Within r2SCAN, neutral V_Ti (next to 12 Co, 3 Nb and 1 Ti) in Co8NbTi3 [Cm, #8] (36 atoms per supercell, pure elements as reference) is found to have a defect formation energy of 2.7 eV.
N substituting for S (site 6 of 7) in Ta3WS7Se [Cm] (1 in 21) was studied in r2SCAN (remark: doubtful: it includes the strain energy of another functional's geometry), where its substitution energy equals 1.3 eV.